At the transition-state theory on RPBE//r2SCAN+rVV10 level, the reaction SnCl2(g) + H* → SnHCl2* (insertion in a surface bond) at a surface Si atom on H:Si(111) surface (simulation cell of area 1.15 nm²) (remark: not checked against measurements) shows a log_10 r for barrier crossing from the gas phase (r in s⁻¹ per unoccupied site, p = 1 Torr, T = 400 °C) of -11.9, a log_10 r for barrier crossing from the gas phase (r in s⁻¹ per unoccupied site, p = 1 Torr, T = 600 °C) of -8.8, a log_10 r for barrier crossing from the gas phase (r in s⁻¹ per unoccupied site, p = 1 Torr, T = 800 °C) of -6.8 and a log_10 r for barrier crossing from the gas phase (r in s⁻¹ per unoccupied site, p = 1 Torr, T = 1000 °C) of -5.4.
According to transition-state theory on r2SCAN+rVV10, the etch step (*CH2)SiF(CH3)2 + H2O(g) → *CH3 + SiF(CH3)2(OH)(g) (H2O breaking the last Si-C back bond) on hydroxylated α-cristobalite SiO2(101) (4.9 OH/nm², single silanols) (in-plane cell area of 1.63 nm²) (remark: this method missed its lab check on barriers) has a common logarithm of the rate in s⁻¹ per empty site for crossing the barrier from the gas at 1 Torr and 25 °C of -22.6, a common logarithm of the rate in s⁻¹ per empty site for crossing the barrier from the gas at 1 Torr and 250 °C of -11.9, a common logarithm of the rate in s⁻¹ per empty site for crossing the barrier from the gas at 1 Torr and 600 °C of -6.1, a log10(k/s⁻¹) for barrier crossing from the adsorbed state at 25 °C of -21.4, a log10(k/s⁻¹) for barrier crossing from the adsorbed state at 250 °C of -6.7 and a log10(k/s⁻¹) for barrier crossing from the adsorbed state at 600 °C of 1.2.
According to transition-state theory on ωB97M-V//r2SCAN+rVV10, the reaction CH3(g) + H* → CH4(g) (abstraction by a radical) at a surface N adatom on N-adatom 2×2 surface of AlN(0001), covered with H (surface supercell of 1.00 nm²) (remark: r2SCAN+rVV10 missed its lab check on barriers; a higher saddle may lie on the way; the barrier may be largely the molecule's release from another site) has a lg(r/s⁻¹) per free surface site, gas → TS, 1 Torr, 1100 °C of 1.6, a lg(r/s⁻¹) per free surface site, gas → TS, 1 Torr, 1350 °C of 2.1 and a lg(r/s⁻¹) per free surface site, gas → TS, 1 Torr, 1600 °C of 2.4.
At the transition-state theory on RPBE//r2SCAN+rVV10 level, the reaction O-H* + SiH2Me2 → O-SiHMe2* + H2 (first ligand exchange) on monoclinic HfO2(-111) hydroxylated to 2.3 terminal OH/nm² and 2.3 bridging OH/nm² (simulation cell of area 1.31 nm²) (remark: r2SCAN+rVV10 missed its lab check on barriers; a higher saddle may lie on the way; other bonds change too) shows a log_10 r for barrier crossing from the gas phase (r in s⁻¹ per unoccupied site, p = 1 Torr, T = 100 °C) of -17.0, a log_10 r for barrier crossing from the gas phase (r in s⁻¹ per unoccupied site, p = 1 Torr, T = 200 °C) of -13.3, a log_10 r for barrier crossing from the gas phase (r in s⁻¹ per unoccupied site, p = 1 Torr, T = 300 °C) of -10.8 and a log_10 r for barrier crossing from the gas phase (r in s⁻¹ per unoccupied site, p = 1 Torr, T = 400 °C) of -9.0.
At the transition-state theory on HSE06-D3(BJ)//r2SCAN+rVV10 level, the reaction H2O(g) + CH3* → OH* + CH4(g) (exchange with a surface group; the molecule's H atom bonds to the surface group's C atom, and the rest of the molecule stays on the surface) at a surface In atom on otherwise unpassivated InN(11-20) surface (with an H-terminated N neighbour, 1.40 nm² supercell) (remark: not checked against measurements) shows a lg(r/s⁻¹) per free surface site, gas → TS, 1 Torr, 400 °C of 1.7, a lg(r/s⁻¹) per free surface site, gas → TS, 1 Torr, 550 °C of 1.6, a lg(r/s⁻¹) per free surface site, gas → TS, 1 Torr, 700 °C of 1.6, a log10(k/s⁻¹) from the adsorbed state at 400 °C of 3.2, a log10(k/s⁻¹) from the adsorbed state at 550 °C of 4.9 and a log10(k/s⁻¹) from the adsorbed state at 700 °C of 6.0.
At the transition-state theory on HSE06-D3(BJ)//r2SCAN+rVV10 with a ωB97M-V cluster correction level, the reaction Si3H8(g) → Si3H7* + H* (dissociative adsorption) at two bonded surface atoms (bare Ge and bare Ge) on Ge(110) surface with its remaining dangling bonds terminated by H (surface supercell of 1.36 nm²) (remark: r2SCAN+rVV10 missed its lab check on barriers; a lower path may exist) shows a lg(r/s⁻¹) per free surface site, gas → TS, 1 Torr, 300 °C of -3.4, a lg(r/s⁻¹) per free surface site, gas → TS, 1 Torr, 400 °C of -2.8, a lg(r/s⁻¹) per free surface site, gas → TS, 1 Torr, 500 °C of -2.4, a log10(k/s⁻¹) from the adsorbed state at 300 °C of 3.1, a log10(k/s⁻¹) from the adsorbed state at 400 °C of 4.5 and a log10(k/s⁻¹) from the adsorbed state at 500 °C of 5.4.
At the transition-state theory on RPBE//r2SCAN+rVV10 level, the reaction H2O(g) → OH* + H* (dissociative adsorption; OH goes to the Ga atom and H to the As atom) at the two atoms of one dimer (bare Ga and bare As) on clean GaAs(001)-c(4×4)α (the dimer is the middle one of its block, 1.28 nm² cell) (remark: r2SCAN+rVV10 missed its lab check on barriers) shows a lg(r/s⁻¹) per free surface site, gas → TS, 1 Torr, 400 °C of -5.5, a lg(r/s⁻¹) per free surface site, gas → TS, 1 Torr, 550 °C of -4.0 and a lg(r/s⁻¹) per free surface site, gas → TS, 1 Torr, 700 °C of -2.9.
At the transition-state theory on r2SCAN+rVV10 level, the reaction N-SiH2(SiH3)* + NH3 → N-SiH2(NH2)* + SiH4 (co-reactant's ligand exchange; following N-H* + Si3H8 → N-SiH2(SiH3)* + SiH4; the grafted Si is bonded to one NH of the surface) on β-phase Si3N4(0001) at coverages of 6.0 NH2 nm⁻² and 6.0 NH nm⁻² (simulation cell of area 1.50 nm²) (remark: this method missed its lab check on barriers) shows a log_10 r for barrier crossing from the gas phase (r in s⁻¹ per unoccupied site, p = 1 Torr, T = 100 °C) of -10.6, a log_10 r for barrier crossing from the gas phase (r in s⁻¹ per unoccupied site, p = 1 Torr, T = 200 °C) of -8.2, a log_10 r for barrier crossing from the gas phase (r in s⁻¹ per unoccupied site, p = 1 Torr, T = 300 °C) of -6.6, a log_10 r for barrier crossing from the gas phase (r in s⁻¹ per unoccupied site, p = 1 Torr, T = 400 °C) of -5.5, a log10(k/s⁻¹) from the adsorbed state at 100 °C of -3.8 and a log10(k/s⁻¹) from the adsorbed state at 200 °C of -0.6.